Simulation summary

crystal & symmetry & system & method & electron work function [eV] \\
\hline
Y$_5$PdCu$_4$ & P4/mmm & (110) face, film thickness 9.7 Å & HSE06 hybrid DFT & 3.2 \\
PdAuNiSn$_2$ & P3m1 & (11$\bar{2}$0) face, film thickness 8.7 Å & DFT (PBEsol) & 4.6 \\